First-principles data

Task: estimate the HSE06 result for the As vacancy in GeAsSe (Pnna, orthorhombic).
Answer: (-1/-2) charge transition level above the VBM 2.16 eV, (-1/-2) charge transition level below the CBM 0.15 eV, (-2/-3) charge transition level above the VBM 2.25 eV and (-2/-3) charge transition level below the CBM 0.06 eV

Task: estimate the r2SCAN+rVV10 with HSE06 band edges result for a substitutional Mg impurity at the Cu site in stannite Cu₂CdSiTe₄ (I4̄2m, tetragonal) (optimal growth conditions for forming the defect).
Answer: E_form at the VBM (q = +1) 0.16 eV and E_form at the VBM (q = 0) 1.43 eV

Task: estimate the r2SCAN with HSE06 band edges result for a substitutional P impurity at the Se site in ScSe₂ (C2/m, monoclinic) (4i site, fractional coordinates 0.46, 0, 0.79, growth regime where this defect forms most readily).
Answer: E_form at the VBM (q = -1) 2.40 eV

Task: estimate the HSE06 result for Sb on the Al site in SrAl₂Sb₂O₇ (R32, rhombohedral) (remark: further charges may be stable).
Answer: (+2/+1) charge transition level above the VBM 1.21 eV, (+2/+1) charge transition level below the CBM 3.17 eV, (+1/0) charge transition level above the VBM 1.52 eV and (+1/0) charge transition level below the CBM 2.85 eV

Q: What does r²SCAN give for the (100) surface of ScRhSi (Pnma) (ending in Sc over Rh)?
A: The average surface stress (fxx + fyy)/2 (positive in tension) is 0.7 N/m.

Task: estimate the r2SCAN with HSE06 band edges result for Cl on O's site in TlCd(NO2)3 (R3) (site 9b at 0.0 0.77 0.29).
Answer: unpaired-electron count n_unp at a net charge of +1 0.00, unpaired-electron count n_unp at a net charge of 0 1 and unpaired-electron count n_unp at a net charge of -1 0.00

Task: estimate the r2SCAN+rVV10 with HSE06 band edges result for a substitutional Sb impurity at the W site in 2H-WSe₂.
Answer: (0/-1) charge transition level above the VBM 0.52 eV, (0/-1) charge transition level below the CBM 0.98 eV, (-1/-2) charge transition level above the VBM 1.38 eV and (-1/-2) charge transition level below the CBM 0.12 eV

Q: What does r2SCAN with HSE06 band edges give for the Ag self-interstitial in Ag₆SiO₄(SeO₄) (I4₁/amd, tetragonal)?
A: The (+1/0) charge transition level above the VBM is 0.65 eV and the (+1/0) charge transition level below the CBM is 0.16 eV.

Q: What does HSE06 give for Ba₄Si₃Br₂(100) surface (P2₁/c, monoclinic) (top layer Br, then Br and Ba, from the bulk band edges)?
A: The EA is 3.26 eV.

Q: What does HSE06 give for a substitutional Si impurity at the Al site in Cu₂AlBSe₄ (I4̄, tetragonal)?
A: The (+1/-1) charge transition level above the VBM is 1.70 eV and the (+1/-1) charge transition level below the CBM is 0.93 eV.

Q: What does r2SCAN+rVV10 give for AgGaTeS(110) surface (I2₁2₁2₁, orthorhombic) (top layer AgGaTe₂, then S, from the bulk band edges)?
A: The valence band maximum below the vacuum level is 5.49 eV.

Task: estimate the r²SCAN result for FeB-type YCu (Pnma, orthorhombic).
Answer: dNN(Cu–Cu) 2.63 Å and Y–Cu nearest-neighbor distance 2.82 Å

Task: estimate the r2SCAN with HSE06 band edges result for the As vacancy in Ga₂₇As₂₆N (P1, triclinic) (Wyckoff position 1a (0.87, 0.5, 0.22)).
Answer: no-phonon line energy for electron trapping by the defect in charge state 0 0.58 eV, Franck–Condon relaxation energy on electron trapping by the 0 charge state 0.55 eV, average vibrational quantum for electron capture by a centre of charge 0 16 meV, lower limit of the Huang-Rhys parameter for electron capture at q = 0 35.3 and classical NMP barrier (e⁻ capture, initial charge state 0) 0.00 eV

Task: estimate the r2SCAN+rVV10 result for PtVSe₄ (Cm, monoclinic).
Answer: exfoliation energy normalised by in-plane area 22.5 meV/Å², E_exfoliation 80 meV atom⁻¹ and work function difference ΔΦ between the two faces of the monolayer 0.10 eV

Q: What does r²SCAN give for K₂CuF₄(001) surface (Cmce, orthorhombic) (top layer F, then K₂CuF₂)?
A: The site-projected magnetic moment of the outermost Cu atoms is 0.75 μ_B.

Task: estimate the HSE06 result for Cu₂BeSiTe₄(101) surface (I4̄2m, tetragonal) (top layer a half layer of Be, then Te, from the bulk band edges).
Answer: valence band maximum below the vacuum level 5.19 eV

Task: estimate the r2SCAN+rVV10 result for SiSe₂(100) surface (P2₁/c, monoclinic) (top layer 2 Se, then Si).
Answer: cleavage energy 17.1 meV/Å² and average surface stress (fxx + fyy)/2 (positive in tension) 0.0 N/m

Task: estimate the r2SCAN+rVV10 result for the (11-1) surface of C12H12Cl4Cu2N6 (C2/c) (ending in H (out of 3 H) over 2 H (out of 3 H) and 2 H).
Answer: surface energy per unit area 0.17 J m-2

Task: estimate the r²SCAN result for the interchange of one Pt atom and one Zn atom in BaPtZnSn₂ (P4/nmm, tetragonal) (charge: 0).
Answer: energy cost of swapping two nearby atoms 0.55 eV

Task: estimate the r2SCAN+rVV10 result for C4H3Cl4O4Rb (P-1).
Answer: exfoliation energy normalised by in-plane area 10.9 meV/Å², E_exfoliation 15 meV atom⁻¹, ionisation energy of the monolayer 7.37 eV and single-layer electron affinity 2.67 eV

Q: What does r²SCAN give for YGa₆(001) surface (P4/nbm, tetragonal) (top layer a half layer of Y, then Ga)?
A: The average surface stress (fxx + fyy)/2 (positive in tension) is 2.7 N/m.

Q: What does r2SCAN with HSE06 band edges give for a substitutional Cr impurity at the Al site in Al₈SbAs₇ (F4̄3m, cubic) (Wyckoff position 16e at (0.13, 0.13, 0.13))?
A: The no-phonon line energy for hole trapping by the defect in charge state -1 is 1.22 eV, the relaxation energy for hole capture in charge state -1 is 0.14 eV, the avg. phonon energy (h⁺ capture at q = -1) is 33 meV, the lower limit of the Huang-Rhys parameter for hole capture at q = -1 is 4.1, the classical barrier for nonradiative hole capture in charge state -1 is 2.15 eV and the PL peak position for radiative hole capture by the -1 charge state is 1.08 eV.

Q: What does r²SCAN give for CaAl₂Ge₂O₈(0001) surface (P3̄, trigonal) (top layer a half layer of Ca, then 3 O)?
A: The outward relaxation of surface Ca atoms relative to the slab center is -0.64 Å.

Q: What does HSE06 give for a substitutional S impurity at the C site adjacent to an interstitial N atom in 4H-SiC?
A: The metastable (+1/0) charge transition level above the VBM is 2.90 eV, the metastable (+1/0) charge transition level below the CBM is 0.24 eV, the metastable (0/-1) charge transition level above the VBM is 2.80 eV and the metastable (0/-1) charge transition level below the CBM is 0.34 eV.